DFT results

Formula; Space group; Case; observed; Theory; Incompressibility [GPa]
trigonal AlGa2As3; P3m1, trigonal; -; -; r2SCAN; 74
pyrite-type PdSe2; -; starting from the Pbca phase; -; rVV10; 83
AlSb; F-43m; -; bulk modulus 58 GPa (zincblende); optB88-vdW; 49
tetragonal KMgSb; P4/nmm, tetragonal; -; -; r2SCAN; 25
monoclinic Zr2Mo5CrN8; P2/m, monoclinic; -; -; PET-OMat-S (machine-learned potential); 284
half-Heusler ScPdSb; -; -; -; PET-OMat-S (machine-learned potential); 102
beta-tin Si; -; -; Si (Fd-3m): bulk modulus 99 GPa (experimental reference value); MACE-MPA-0 (machine-learned potential); 100
tetragonal PtCoNi6; P4/mmm, tetragonal; -; -; SevenNet-l3i5 (machine-learned potential); 233
tetragonal ordered BaNb0.5Ta0.5O3; P4/mmm, tetragonal; -; -; MACE-MPA-0 (machine-learned potential); 161
monoclinic InAuAlAs3; Cm, monoclinic; -; -; PET-OMat-S (machine-learned potential); 59
rhombohedral Pt2Hg3Sn; R3m, rhombohedral; -; -; PET-MAD-S 1.6 (machine-learned potential); 91
tetragonal Li12TeMoN8; P-4m2, tetragonal; -; -; PET-OMat-S (machine-learned potential); 78